Calculated properties

Within r2SCAN+U, CuFeCrO4 (copper iron chromium oxide) (P4122) is found to have a ΔE_f of -1.66 eV per atom. Within r2SCAN+rVV10, C5H11N3S (P21/c) is found to have a ΔE_f of -0.11 eV per atom.